1. diamond (C), V<sub>C</sub>-S<sub>C</sub>, charge -1, spin 1/2, about D3d symmetry, nucleus: C with 4 C at 1.53 to 1.55 Å, 4.08 Å from the atom with the most spin, mean of 12 alike: DD-PBE0 on HSE06 geometries carbon-13 contact hyperfine coupling 4.33 MHz, b(¹³C) (where A∥ = a + 2b) 0.41 MHz, net unpaired spin inside the atomic Voronoi polyhedron 0.003 electrons
2. 4H-SiC, Ti<sub>Si</sub>-S<sub>C</sub>, 4H polytype, charge +1, spin 1/2, on the quasi-cubic site of C and the quasi-cubic site of Si, about Cs symmetry, nucleus: C with 3 Si at 1.83 to 1.84 Å and 1 Ti at 2.04 Å, 2.04 Å from the atom with the most spin, mean of 2 alike: PBEsol on HSE06 geometries (remark: not fully relaxed) carbon-13 contact hyperfine coupling -6.51 MHz, b(¹³C) (where A∥ = a + 2b) 2.66 MHz, net unpaired spin inside the atomic Voronoi polyhedron 0.031 electrons